When AlScBeS4 (Pnma, #62) is calculated with r²SCAN, on the structure from r²SCANh, the high-frequency dielectric constant calculated with r2SCAN is 5.60.

When Ra(N3)2 (radium azide) (C2/m, #12) is calculated with r²SCAN, on the structure from r²SCAN, the high-frequency dielectric constant calculated with r2SCAN is 2.76.

We ran r²SCAN, on the structure from r²SCAN on K2PtAs2 (Pnma) and found that its high-frequency dielectric constant calculated with r2SCAN is 5.98.

We ran r²SCAN, on the structure from HSE06 on LiAl(CO3)2 (R-3) and found that its high-frequency dielectric constant calculated with r2SCAN is 2.70.